{"formula": "h-BN", "sg": "P63/mmc", "case": "O on N's site next to Si on B's site, at the measured lattice, charge +1, spin 1/2, about Cs symmetry, nucleus: B with 3 N at 1.42 to 1.47 Å, 2.65 Å from the atom with the most spin, mean of 2 alike", "xc": "PBEsol on HSE06 geometries", "isotropic ¹¹B hyperfine coupling a [MHz]": -1.02, "axial ¹¹B hyperfine coupling b (A∥ = a + 2b) [MHz]": 0.72, "quadrupole coupling eQVzz/h of ¹¹B [MHz]": 3.41, "net spin on the atom (in its Voronoi cell) [electrons]": 0.007}
{"formula": "Mg substituting for Ga near the pseudomorphic Al0.25Ga0.75N/GaN(0001) interface", "case": "at a depth of 3.7 Å in GaN, measured from interface 1 between its Ga face (0001) and Al0.25Ga0.75N", "xc": "TASK", "remark": "one site in one model; one charge is only metastable; the same calculation in HSE06 missed its lab check", "transition level above valence band of GaN (0/-1) [eV]": -0.24}
{"formula": "zinc-doped tetragonal Hf0.5Zr0.5O2 (space group P42/nmc) with Zn on 3.12% of its cation sites and compensating vacancies on 1.56% of its O sites", "case": "ε_xx = ε_yy = -2% referred to the polar phase's (111) plane, this phase's own lowest-energy orientation, one SQS realization, Zr16Hf15ZnO63", "xc": "HSE06 on r2SCAN+rVV10 geometries", "remark": "not checked against measurements; the tetragonal cell is distorted, and is tetragonal only on average", "theoretical band gap (counting any defect levels) [eV]": 5.5}
{"formula": "ZrSiO4", "sg": "I41/amd", "case": "La on Zr's site next to interstitial H, charge -1, spin 1/2, about C1 symmetry, nucleus: O with 1 Si at 1.61 Å and 2 Zr at 2.20 to 2.22 Å, 2.22 Å from the atom with the most spin", "xc": "HSE06 hybrid DFT", "remark": "this charge is never the stable one", "isotropic ¹⁷O hyperfine coupling a [MHz]": 5.99, "axial ¹⁷O hyperfine coupling b (A∥ = a + 2b) [MHz]": -1.71, "quadrupole coupling eQVzz/h of ¹⁷O [MHz]": -2.72, "field-gradient asymmetry η": 0.84, "net spin on the atom (in its Voronoi cell) [electrons]": 0.036, "net s spin on the atom (in its PAW sphere) [electrons]": -0.001}